Calculations on F-43m GaSb(110) on F-43m InAs(110) with r2SCAN+rVV10 yield a valence offset (film less substrate) of 0.60 eV. Experiment gives the interface of GaSb with InAs a valence band offset of 0.51 eV (GaSb's edge is the higher, broken-gap lineup; from measured gap break plus InAs gap).
Calculations on C substituting for Si at the Ti$_{5}$Si$_{3}$(0001)/Si(111) interface (1.95×10¹⁴ cm⁻²) with HSE06 (remark: another sort of site lies lower; a lone dopant may differ; an idealized interface; the same calculation in r2SCAN failed its lab check) yield a shift of the electron barrier (doped less clean) of -0.10 eV.